DFT results

B6N5P (P-6m2) (at 4 GPa) was studied in r2SCAN+D3(BJ), where its relative change in volume ΔV/V0 equals -8.268 %.

Within GGA-PBE, WC-type NbN (P-6m2) (at 5 GPa) is found to have a relative change in volume ΔV/V0 of -1.531 %.

PdCo (R-3m, no. 166) (at 3 GPa) was studied in GGA-PBEsol, where its relative change in volume ΔV/V0 equals -1.347 %.

Within GGA-PBEsol, CO2 (P3221) (at 2.5 GPa) is found to have a relative change in volume ΔV/V0 of -1.264 %.

Within GGA-PBEsol, CoFeSi4 (R-3m, no. 166) (at 10 GPa) is found to have a relative change in volume ΔV/V0 of -4.596 %.

Ti3ZnLa2O10 (I-4m2, no. 119) (at 12 GPa) was studied in GGA-PBE, where its relative change in volume ΔV/V0 equals -7.984 %.

Within GGA-PBE, Ir6ZrCaSi4 (P6/mmm, no. 191) (at 3 GPa) is found to have a relative change in volume ΔV/V0 of -1.407 %.

ordered W0.5Mo0.5Te2 (P-6m2, no. 187) (at 4 GPa) was studied in rev-vdW-DF2, where its relative change in volume ΔV/V0 equals -7.593 %.

Within GGA-PBEsol, dinickel germanide (P63/mmc, no. 194) (at 3 GPa) is found to have a relative change in volume ΔV/V0 of -1.441 %.

LiNiOS (R3m) (at 8 GPa) was studied in GGA-PBEsol, where its relative change in volume ΔV/V0 equals -7.916 %.

NiAs-type SnCu (P63/mmc) (at 3 GPa) was studied in GGA-PBEsol, where its relative change in volume ΔV/V0 equals -3.034 %.

Ga7Te10 (R32, no. 155) (at 8 GPa) was studied in r²SCAN, where its relative change in volume ΔV/V0 equals -17.99 %.

Hf2WMo3N6 (P3m1) (at 2 GPa) was studied in r²SCAN, where its relative change in volume ΔV/V0 equals -0.608 %.

ReMoTe4 (P-6m2, no. 187) (at 3 GPa) was studied in rev-vdW-DF2, where its relative change in volume ΔV/V0 equals -6.732 %.

Within GGA-PBEsol, Mo3W2Nb2 (R3m, no. 160) (at 20 GPa) is found to have a relative change in volume ΔV/V0 of -7.055 %.

GaCoNa2O4 (P-3m1, no. 164) (at 20 GPa) was studied in GGA-PBE, where its relative change in volume ΔV/V0 equals -11.38 %.